DFT results

DFT (r2SCAN) gives Si-doped Σ3 (111)[1-10] symmetric tilt grain boundary of fcc Cu (Γ = 1/0.66 atoms/nm²) (remark: not checked against measurements) a free-surface segregation energy from a substitutional site in bulk Cu (negative if bound) (solute at its most stable site on either fracture surface) of -0.46 eV.